We ran DFT-HSE06 on Ba4Ta2O9 in P-6 and found that its formation energy per atom is -3.04 eV per atom.
We ran r2SCANh on OsPdSb6 in C2/m and found that its formation energy per atom is -0.25 eV per atom.
We ran DFT-r2SCAN on Sr2YAg5S6 in C2/m and found that its formation energy per atom is -1.22 eV per atom.
We ran DFT-HSE06 on La2CSe in R-3m and found that its formation energy per atom is -1.16 eV per atom.
Measurements on OsSi2 (Cmce) find a formation enthalpy of -24.6 kcal/mol (298 K). We ran DFT-r2SCAN on osmium disilicide (OsSi2) in Cmce and found that its formation energy per atom is -0.48 eV per atom.
We ran r2SCAN+rVV10 on NH4SnI3 in Pnma and found that its formation energy per atom is -0.51 eV per atom.
When Cs2PbO2 in P-1 is calculated with DFT-HSE06, the formation energy per atom is -1.18 eV per atom.
As measured, Fe2P (P-62m) has a formation enthalpy of -160.2 kJ/mol (298 K). We ran DFT-r2SCAN on allabogdanite (diiron phosphide) in Pnma and found that its formation energy per atom is -0.32 eV per atom.
When LaHf2N3 in P-3m1 is calculated with DFT-r2SCAN, the formation energy per atom is -1.85 eV per atom.
When CsPt4Ge4 in I4/m is calculated with DFT-r2SCAN, the formation energy per atom is -0.47 eV per atom.
When Ca23SnGe4O32 in Amm2 is calculated with DFT-HSE06, the formation energy per atom is -2.68 eV per atom.
We ran PBE0 on MgIn7Si4F24 in P-43m and found that its formation energy per atom is -2.63 eV per atom.
We ran DFT-HSE06 on Ga2AlN3 in Imm2 and found that its formation energy per atom is -0.86 eV per atom.
We ran DFT-PBEsol on YZr2N3 in I4/mmm and found that its formation energy per atom is -1.89 eV per atom.
We ran r2SCAN+rVV10 on Ho4SnSe3 in I4/mmm and found that its formation energy per atom is -1.78 eV per atom.
When Bi2SeS2 in R-3m is calculated with r2SCAN+rVV10, the formation energy per atom is -0.41 eV per atom.